crystal & symmetry & method & remark & E_mix (ref. Cu2AlS3 and Cu2InS3, both Imm2) [meV per atom] \\
\hline
ordered Cu2Al0.5In0.5S3 & Cm & BEEF-vdW & doubtful: it includes the strain energy of another functional's geometry & 4.719 \\